r2SCAN+U run on Rb2Co2O5 [C2] finished: formation energy = -1.2 eV per atom
r²SCAN run on cubic TmPd6Cu [Fm-3m] finished: formation energy = -0.5 eV per atom